Computed values

Task: estimate the r²SCAN result for Pt2RhSrSi2 in Cmmm, orthorhombic.
Answer: density 10.27 g/cm³, energy above competing phases 12 meV/atom, cohesive energy 5.59 eV/atom and states at Fermi level 0.44 per eV per atom

Q: What does r2SCAN+rVV10 give for Nb5Se4 in I4/m, tetragonal?
A: The density is 7.69 g/cm³, the energy above competing phases is 1 meV/atom, the cohesive energy is 5.78 eV/atom and the states at Fermi level is 0.52 per eV per atom.

Q: What does r²SCAN give for HgPtGd in P-62m, hexagonal?
A: The shear modulus is 30 GPa and the Young's modulus is 82 GPa.

Q: What does r²SCAN give for Au2ICl in I41md?
A: The electronic permittivity by r2SCAN is 5.16.

Task: estimate the GGA-PBE result for Sc3Ni2Si3 in Cmcm.
Answer: energy of formation -0.88 eV/atom

Task: estimate the GGA-PBE result for VOF in Pmn2_1, orthorhombic.
Answer: energy of formation -2.55 eV/atom

Q: What does r²SCAN give for Fe2YS4 in P-1, triclinic?
A: The density is 3.58 g/cm³, the energy above competing phases is 91 meV/atom and the cohesive energy is 4.73 eV/atom.

Task: estimate the r²SCAN result for NiScGe2 in Cmcm, orthorhombic.
Answer: volume 16.2 Å³/atom

Q: What does HSE give for Pd2NiCl6 in C2/m, monoclinic?
A: The band gap by HSE06 is 2.37 eV.

In experiments on Ni2Si (Pnma), the density is 7.4 g/cm³ (300 K).
Task: estimate the r²SCAN result for Ni2Si in P-62m, hexagonal.
Answer: density 7.51 g/cm³, energy above competing phases -42 meV/atom, cohesive energy 5.18 eV/atom and states at Fermi level 0.30 per eV per atom

Q: What does r²SCAN give for Y2RuRh in Fm-3m?
A: The energy of formation is -0.60 eV/atom.

Q: What does r²SCAN give for CrCuSe2 in R3m, rhombohedral?
A: The net moment is 0.75 μB/atom.